Simulation summary

At the rev-vdW-DF2 level, Mo(N(CH3)2)2 adsorbed on Mo(110) shows a shortest Mo(adsorbate)–Mo(surface) bond length of 2.45 Å, a d(N_ads–Mo_surf), shortest of 2.20 Å, an intramolecular Mo–N bond length of the adsorbed species of 2.14 Å and an intramolecular C–N bond length of the adsorbed species of 1.48 Å.